CaLi2InS4 [I-42m]; DFT (PBEsol); formation energy per atom -1.08 eV/atom
LaZr2N3 [I4/mmm]; DFT (r2SCAN); formation energy per atom -1.61 eV/atom
In₂B₃P₄As [R3m]; DFT (r2SCAN); formation energy per atom -0.08 eV/atom
MgCu₄Te₂Se₃ [P1]; DFT (PBEsol); formation energy per atom -0.21 eV/atom
CaYSe₂ [P4/mmm]; PET-OMAD-S (machine-learned potential); formation energy per atom -1.93 eV/atom
Pb₂AlNbO₆ [Fm3̄m]; DFT (r2SCAN); formation energy per atom -2.41 eV/atom
Ti₆PtTe₂ [P6̄2m]; DFT (PBEsol); formation energy per atom -0.60 eV/atom
MgIn₂TiO₆ [R3]; MACE-MPA-0 (machine-learned potential); formation energy per atom -2.36 eV/atom